Computed values

- the gas-phase ligand exchange SiCl3CH2CH3 + Zn(C2H5)2 → SiCl2(CH2CH3)2 + Zn(C2H5)Cl: ωB97M-V//ωB97X-D3(BJ) (remark: not checked against measurements) enthalpy barrier at 298 K with respect to the free reactants on the singlet potential energy surface 89.9 kJ mol⁻¹